- amorphous InGaZnO4 of low density (5.53 g/cm³), O atom (bonded to 2 In and 1 Ga; 3.40 Å from the defect) at an O vacancy (charge +2; the missing O was bonded to 2 In and 1 Ga; nearest metals In at 2.2 Å, Ga at 2.3 Å, In at 2.4 Å, In at 3.3 Å and Ga at 3.6 Å): HSE06 on r²SCAN geometries (remark: such values missed their lab check; a learned potential made the glass) ¹⁷O NMR quadrupolar coupling parameter C_Q 4.66 MHz
- amorphous In-Ga-Zn oxide (In:Ga:Zn = 1:2:1), O atom (bonded to 3 Ga; 3.32 Å from the defect) at an O vacancy holding two H (charge 0; as two H on metals; the missing O was bonded to 3 In; nearest metals In at 2.1 Å, In at 2.1 Å, In at 2.1 Å, Ga at 3.2 Å and Zn at 3.7 Å): LAK on r²SCAN geometries (remark: such values missed their lab check; a learned potential made the glass) ¹⁷O NMR quadrupolar coupling parameter C_Q 5.85 MHz